Calculated properties

| compound | case | theory | remark | principal ¹³⁹La hyperfine value (smallest in size) [MHz] | principal ¹³⁹La hyperfine value (middle in size) [MHz] | principal ¹³⁹La hyperfine value (largest in size) [MHz] |
|---|---|---|---|---|---|---|
| A-type La2O3 | N–vacancy defect pair (N_O–V_O), charge 0, spin 1/2, on the O site with 6 La at a mean 2.73 Å and the O site with 4 La at a mean 2.39 Å, about Cs symmetry, nucleus: La with 6 O at 2.30 to 2.73 Å, with the most spin | hybrid DFT (HSE06) | the isotropic part lacks core polarization | 116 | 117 | 187 |